First-principles data

Within HSE06, AgMg<sub>2</sub>GaTe<sub>4</sub> (Pmn2<sub>1</sub>, No. 31) is found to have a calculated least direct gap of 2.23 eV.
hexagonal YGaO<sub>3</sub> (P6<sub>3</sub>cm, No. 185) was studied in HSE06, where its calculated least direct gap equals 4.76 eV.
Within HSE06, InAlSe3 (P61) is found to have a calculated least direct gap of 2.72 eV.
Within HSE06, Rb3PdO2 (Pnnm) is found to have a calculated least direct gap of 1.89 eV.